- AlMe2Cl adsorbed on amorphous Ta2O5 with 4.7 OH per nm², coverage 0.79 × 10¹⁴ cm⁻², molecular state: HSE06-D3//r²SCAN+rVV10 (remark: not checked against measurements; one small patch, and a learned potential made the glass; counts from the monomer, though the vapour can be largely dimers; the surface is metastable, as it has a lower form) adsorption energy (negative if bound) -2.30 eV
- amorphous Al2O3 with 7.2 OH per nm², surface O atom (bonded to H and Al; level with the surface's top heavy atom; one of 2 alike): PBEsol ΔSCF on r²SCAN+rVV10 geometries (remark: one small patch, and a learned potential made the glass; the surface is metastable, as it has a lower form) core-level O 1s binding energy (from the vacuum level, calibrated to one measured line) 536.30 eV, core-level O 1s binding-energy shift (relative to the substrate's own line) 0.26 eV
- reaction Ta(Cp)* → Ta* + (Cp)* on Al-terminated Al3Ta(110): rev-vdW-DF2 Ta-C distance in the transition state (breaking bond) 3.35 Å, magnitude of the transition state's imaginary frequency (rigid slab) 30 cm-1, net Bader charge on the adsorbate in the transition state -1.07 e, zero-point correction to the forward barrier -0.07 eV
- gas-phase ion-pair formation e⁻ + TiMeF → TiF⁺ + CH3⁻ + e⁻: B2GP-PLYP-D3(BJ)//ωB97X-D3(BJ) (remark: not checked against measurements) thermochemical threshold energy at 0 K 9.65 eV